Calculated properties

At the r2SCAN level, K dissolved in HfN (Fm-3m) (rich limits set by the pure elements or spontaneous vacancies, ignoring other compounds) (remark: this method missed its lab check) shows a Hf-rich equilibrium activation enthalpy of diffusion via V_Hf, with its most stable site as the zero of energy of 5.33 eV and an activation energy for Hf-vacancy-mediated diffusion at equilibrium under N-rich conditions, referenced to the most stable site of 4.44 eV.